Calculated properties

Mg1 O7 Zn6 (R3m), neutral missing oxygen atom (V$_{\mathrm{O}}$) (site 5 of 7), 42-atom supercell, elemental reference states by SevenNet-l3i5 (machine-learned potential) → E$_f$ 4.0 eV
Mo1 Se4 V1 (Pmma), bismuth-on-selenium substitution (Bi$_{\mathrm{Se}}$) (next to 1 Mo and 2 V), 1/16 substitution by r2SCAN meta-GGA → density of states within about 0.4 eV of the Fermi energy 0.380 states/eV per atom, spin polarisation in the vicinity of the Fermi level -21.43 %, total spin magnetic moment of the cell 4.507 Bohr magnetons, maximum local spin moment 1.280 Bohr magnetons
Co2 Ni1 Pt1 (100) surface (I4/mmm), 5.4 Å thick film by HSE12s (remark: doubtful: it includes the strain energy of another functional's geometry) → surface energy γ 1.3 J/m²
I1 Na2 O6 Sc1 (11$\bar{2}$0) surface (R$\bar{3}$), 5.5 Å thick film by DFT-LDA (remark: doubtful: it includes the strain energy of another functional's geometry) → surface energy γ 1.4 J/m²
K3OBr (P4/mbm), (100) surface, 18.2 Å film by DFT-LDA → ionization potential 2.0 eV
Cu1 Ir1 Mg3 (100) surface (Cmcm), 6.7 Å thick film by r2SCAN meta-GGA (remark: doubtful: the cell's symmetry or starting geometry may have kept it from a lower structure) → work function φ 4.0 eV
Ga3N2P (C2), (100) surface, 15.2 Å film by r2SCAN meta-GGA → mean NN distance 2.004 Å, separation of the film's two opposite outermost atomic planes 14.59 Å, shortest interatomic distance 1.851 Å
La1 Mg1 Sn2 (I$\bar{4}$2m) by GGA-PBEsol → density of states within about 0.4 eV of the Fermi energy 0.332 states/eV per atom
Ba2 Na1 O9 Ta3 (P$\bar{3}$m1), neutral boron at an interstitial site (B$_{\mathrm{i}}$), 30-atom supercell, elemental reference states by r2SCAN+rVV10 (remark: doubtful: it includes the strain energy of another functional's geometry) → E$_f$ 3.9 eV
TiCo (Immm) by r2SCAN meta-GGA → V/N 13 A^3/atom
Mo4 Pt4 Ru4 Ta3 W1 (Immm) by SevenNet-0 (machine-learned potential) → polycrystalline transverse sound velocity 1.811 km s⁻¹, Debye temperature Θ$_D$ from the average sound velocity 244.0 K
C2 Ge6 Si7 Sn1 (Cm), boron-on-carbon substitution (B$_{\mathrm{C}}$) (4-fold site), 1/6 substitution by r2SCAN meta-GGA → ΔE$_{sub}$ -0.5 eV
ordered WSe$_{1.5}$Te$_{0.5}$ (P2/m) by PET-OMAD-S+D3(BJ) (machine-learned potential) → V/N 20 A^3/atom
Al1 Co1 Cu6 (R$\bar{3}$m) by EAM (force field) → frequency of the lowest Γ-point optical mode (negative values denote imaginary frequencies) 87.49 cm^-1
Ta1 W7 (P$\bar{4}$m2), niobium-on-tantalum substitution (Nb$_{\mathrm{Ta}}$), 1/4 substitution by optB88-vdW → density of states within about 0.4 eV of the Fermi energy 0.526 states/eV per atom
Al1 Co1 Hf3 In1 Zr3 (P$\bar{6}$) by rSCAN (remark: doubtful: it includes the strain energy of another functional's geometry) → ΔH$_f$ -0.3 eV per atom